Simulation summary

[DFT (PBEsol)] triclinic As3GaIn3P (space group P1, no. 1), C atom occupying an As lattice site (C_As) (next to 4 In), 1 in 12: substitution energy E_sub = 2.82 eV
[r²SCAN+D3(BJ)] monoclinic CaRhZn (space group C2/m, no. 12), Ag atom occupying a Zn lattice site (Ag_Zn), 1 in 12 (remark: doubtful: it includes the strain energy of another functional's geometry): substitution energy E_sub = 0.52 eV